Computed values

amorphous In-Ga-Zn oxide (In:Ga:Zn = 2:1:3), In atom (with a share of the trapped electrons; neighbours O at 2.15, 2.31, 2.35 and 2.40 Å; nearest metal Zn at 2.76 Å; 4.5 Å from the defect) at interstitial H (charge -1; as a hydroxyl; nearest metals Zn at 2.4 Å, Zn at 2.6 Å, In at 2.7 Å, In at 2.7 Å and Zn at 2.8 Å)
functional: HSE06 ΔSCF on r2SCAN geometries
remark: not checked against measurements; a learned potential made the glass; it may ionize in a larger cell; metals trap two of the electrons, and in HSE06 such forms are almost never as stable as charge +1; includes a lasting rearrangement of the glass; without the cell's charged background, about 0.2 eV higher per unit of positive charge
core-level In 3d binding-energy shift (relative to its element's mean in the defect-free film): -0.71 eV